DFT results

formula	space group	case	functional	remark	result
AsO2	-	Br substituting for O (site 1 of 3) in a sheet, 1 in 16	DFT-r2SCAN	doubtful	electron affinity χ 5.84 eV
Pd2PtAl	P4/mmm	-	DFT-HSE06	-	N(E) within ~0.4 eV of E_F 0.559 states/eV per atom
IrPt2CuAl8	C222, no. 21	neutral platinum vacancy (next to 8 Al and 2 Cu), 36-atom supercell	r²SCAN+SOC	-	N(E) within ~0.4 eV of E_F 0.382 states/eV per atom
(1 0 1)-oriented Ti4RhCo surface	P4/mmm, no. 123	film thickness 11.4 Å	r²SCAN+rVV10	-	N(E) within ~0.2 eV of E_F 0.759 states/eV per atom; near-E_F spin polarization 1.58 %; maximum site-projected spin moment 1.270 Bohr magnetons
(0 1 0)-oriented Mn3ReO6 surface	P21/c, no. 14	film thickness 10.5 Å	DFT-PBEsol	not the ground state; doubtful: the cell isn't fully relaxed	net magnetic moment μ 1.20 μ_B/atom
Ca3Ga2O6	I4/mmm, no. 139	-	r²SCAN+D3(BJ)-ATM	-	mean atomic volume 12.1 Å^3/atom
zirconium trisulfide	P21/m, no. 11	free-standing 2D crystal, 2L	DFT (LDA)	-	ionization potential (IP) 6.11 eV
(1 0 0)-oriented TiSiNbGe3 surface	C2, no. 5	film thickness 4.3 Å	mBEEF	-	electron work function 4.59 eV